According to r2SCAN with semicore states, a Zn atom (bonded to 4 O at 1.96 to 2.00 Å) in a-InGaZnO₄ obtained at a quenching rate of 3 K ps⁻¹ (defect-free, quenched sample 1) (remark: such values missed their lab check; a learned potential made the glass) has a ⁶⁷Zn quadrupolar coupling constant C_Q of -17.1 MHz.